DFT results

Within PET-OMAD-S (machine-learned potential), Zr$_3$CAs (No. 63) (remark: without LO-TO splitting) is found to have a highest zone-center phonon frequency of 587 cm⁻¹.